Cmcm CrB(111) on P63mc AlN(10-10) / r2SCAN+rVV10 (remark: this method failed a lab check: work of separation) / interface separation energy 2.15 J/m2
Pna21 MgGeN2(010) on P21/c La2Si2O7(011) / r2SCAN+rVV10 / interface separation energy 1.25 J/m2 / minimum interfacial distance 1.98 angstrom / interface dipole potential 2.70 eV